Computed values

Compound  Case  Functional  Remark  Arrhenius activation energy of the surface reaction starting from the adsorbed state at 250 °C [eV]  log10 of the rate constant from the adsorbed state in s⁻¹ at 250 °C  log10 of the back-reaction rate constant in s⁻¹ at 250 °C  log10 of the reaction probability per impingement at T = 250 °C
a-SiO₂ with an OH site density of 4.1 sites/nm²  reaction O-H* + HfCp(NMe2)3 → O-Hf(C5H5)(NMe2)2* + HNMe2 (HfCp(NMe2)3 = (cyclopentadienyl)tris(dimethylamido)hafnium) at a full inhibitor layer of (dimethylamino)trimethylsilane (bound by SiMe3(NMe2) + H* → SiC3H9* + C2H7N; 2.8 per nm²), less one molecule per cell,, 1.45 nm² periodic slab, gas held at 10 Pa  transition-state theory on optB88-vdW//r2SCAN+rVV10  not checked against measurements; one patch of a glass that a learned potential made; the slab has a lower form; with estimated vibrations  0.16  9.9  11.2  -0.6